Computed values

compound; system; functional; remark; result
amorphous In-Ga-Zn oxide (In:Ga:Zn = 2:3:1); "Ga atom (with a share of the trapped electrons; neighbours O at 1.84, 1.92 and 1.93 Å; nearest metal In at 2.75 Å; 1.98 Å from the defect) at an O vacancy (charge 0; the missing O was bonded to 1 In, 1 Ga and 1 Zn; nearest metals In at 1.8 Å, Ga at 2.0 Å, Zn at 2.2 Å, In at 3.3 Å and In at 3.5 Å)"; DFT-r2SCAN; "such values missed their lab check; a learned potential made the glass; includes a lasting rearrangement of the glass; the sign means little, as η is near 1"; "⁷¹Ga quadrupolar coupling constant C_Q -14.8 MHz; EFG tensor asymmetry 0.98"
amorphous Ga-Zn oxide (Ga:Zn = 2:1); "Ga atom (bonded to 4 O; 2.19 Å from the defect) at an O vacancy (charge 0; the missing O was bonded to 3 Ga; nearest metals Ga at 1.5 Å, Ga at 1.9 Å, Ga at 2.2 Å, Ga at 3.1 Å and Zn at 3.4 Å)"; LAK on r2SCAN geometries; "such values missed their lab check; a learned potential made the glass; includes a lasting rearrangement of the glass"; ⁷¹Ga quadrupolar coupling constant C_Q 34.2 MHz
amorphous Ga2O3; "Ga atom (bonded to 5 O; 3.87 Å from the defect) at an O vacancy (charge +2; the missing O was bonded to 3 Ga; nearest metals Ga at 2.4 Å, Ga at 2.7 Å, Ga at 2.8 Å, Ga at 3.0 Å and Ga at 3.0 Å)"; LAK on r2SCAN geometries; "such values missed their lab check; a learned potential made the glass; the sign means little, as η is near 1"; ⁷¹Ga quadrupolar coupling constant C_Q -19.9 MHz
non-crystalline In-Ga oxide of metal composition In:Ga = 1:2; "Ga atom (bonded to 4 O; 3.33 Å from the defect) at interstitial H (charge +1; as a hydroxyl; nearest metals Ga at 2.5 Å, Ga at 2.7 Å, Ga at 2.7 Å, In at 2.7 Å and Ga at 3.3 Å)"; DFT-r2SCAN; "such values missed their lab check; a learned potential made the glass; the sign means little, as η is near 1"; "⁷¹Ga quadrupolar coupling constant C_Q 11.1 MHz; EFG tensor asymmetry 0.92"
non-crystalline In-Ga oxide of metal composition In:Ga = 1:1; "Ga atom (bonded to 5 O; 3.55 Å from the defect) at an O vacancy (charge +2; the missing O was bonded to 2 In and 1 Ga; nearest metals In at 1.9 Å, In at 2.3 Å, Ga at 2.6 Å, Ga at 3.1 Å and In at 3.2 Å)"; DFT-r2SCAN; "such values missed their lab check; a learned potential made the glass"; "⁷¹Ga quadrupolar coupling constant C_Q -19.2 MHz; EFG tensor asymmetry 0.71"
non-crystalline Ga-Zn oxide of metal composition Ga:Zn = 5:1; "Ga atom (bonded to 4 O; 3.77 Å from the defect) at interstitial H (charge +1; as a hydroxyl; nearest metals Ga at 2.4 Å, Ga at 2.5 Å, Ga at 2.7 Å, Ga at 3.1 Å and Ga at 3.4 Å)"; DFT-r2SCAN; "such values missed their lab check; a learned potential made the glass; includes a lasting rearrangement of the glass"; "⁷¹Ga quadrupolar coupling constant C_Q 13.4 MHz; EFG tensor asymmetry 0.14"
non-crystalline In-Ga oxide of metal composition In:Ga = 1:5; "Ga atom (bonded to 4 O; 3.25 Å from the defect) at an O vacancy holding one H (charge -1; as H on metal; the missing O was bonded to 1 In and 2 Ga; nearest metals Ga at 1.7 Å, In at 1.8 Å, Ga at 2.2 Å, Ga at 3.2 Å and Ga at 3.3 Å)"; DFT-r2SCAN; "such values missed their lab check; a learned potential made the glass; metals trap two of the electrons, and in HSE06 such forms are almost never as stable as charge +1"; "⁷¹Ga quadrupolar coupling constant C_Q 11.8 MHz; EFG tensor asymmetry 0.45"
In-Ga-Zn oxide (amorphous, 1:4:1 metal atomic ratio); "Ga atom (bonded to 5 O; 3.43 Å from the defect) at an O vacancy (charge 0; the missing O was bonded to 1 In and 3 Ga; nearest metals Ga at 1.5 Å, Ga at 2.0 Å, Ga at 2.4 Å, In at 2.5 Å and Ga at 3.2 Å)"; HSE06 on r2SCAN geometries; "such values missed their lab check; a learned potential made the glass; the sign means little, as η is near 1"; ⁷¹Ga quadrupolar coupling constant C_Q -12.3 MHz
non-crystalline Ga-Zn oxide of metal composition Ga:Zn = 1:1; "Ga atom (bonded to 5 O; 3.38 Å from the defect) at an O vacancy holding two H (charge 0; as two H on metals; the missing O was bonded to 2 Ga and 1 Zn; nearest metals Ga at 1.7 Å, Ga at 2.0 Å, Zn at 2.4 Å, Zn at 3.0 Å and Zn at 3.3 Å)"; DFT-r2SCAN; "such values missed their lab check; a learned potential made the glass"; "⁷¹Ga quadrupolar coupling constant C_Q -19.0 MHz; EFG tensor asymmetry 0.78"
In-Ga-Zn oxide (amorphous, 1:2:1 metal atomic ratio); Ga atom (bonded to 5 O at 1.85 to 2.05 Å), non-defective cell, melt-quench realization 5; r2SCAN with semicore states; "such values missed their lab check; a learned potential made the glass"; ⁷¹Ga quadrupolar coupling constant C_Q -23.3 MHz
a-InGaZnO4 (cooling rate 3 K/ps); "Ga atom (neighbours O at 1.82, 1.95 and 1.98 Å; H at 1.56 Å; nearest metal Zn at 3.08 Å; 1.56 Å from the defect) at an O vacancy holding one H (charge -1; as H on metal; the missing O was bonded to 3 Ga; nearest metals Ga at 1.7 Å, Ga at 2.0 Å, Ga at 2.2 Å, Ga at 3.0 Å and Zn at 3.3 Å)"; DFT-r2SCAN; "such values missed their lab check; a learned potential made the glass; metals trap two of the electrons, and in HSE06 such forms are almost never as stable as charge +1"; "⁷¹Ga quadrupolar coupling constant C_Q 27.3 MHz; EFG tensor asymmetry 0.85"
In-Ga-Zn oxide (amorphous, 3:2:1 metal atomic ratio); "Ga atom (bonded to 4 O; 3.39 Å from the defect) at an O vacancy holding one H (charge -1; as H on metal; the missing O was bonded to 2 In and 1 Ga; nearest metals In at 1.9 Å, In at 2.1 Å, Ga at 2.4 Å, Ga at 3.3 Å and Ga at 3.4 Å)"; HSE06 on r2SCAN geometries; "such values missed their lab check; a learned potential made the glass; it may ionize in a larger cell; metals trap two of the electrons, and in HSE06 such forms are almost never as stable as charge +1"; ⁷¹Ga quadrupolar coupling constant C_Q 24.7 MHz
non-crystalline In-Ga oxide of metal composition In:Ga = 2:1; "Ga atom (neighbours O at 1.88, 1.89, 1.90 and 2.00 Å; H at 1.77 Å; nearest metal In at 2.96 Å; 1.77 Å from the defect) at interstitial H (charge -1; as H on metal; nearest metals Ga at 1.8 Å, In at 1.9 Å, Ga at 2.5 Å, Ga at 2.9 Å and Ga at 3.1 Å)"; DFT-r2SCAN; "such values missed their lab check; a learned potential made the glass; usually not the lowest form at this charge"; "⁷¹Ga quadrupolar coupling constant C_Q -11.3 MHz; EFG tensor asymmetry 0.48"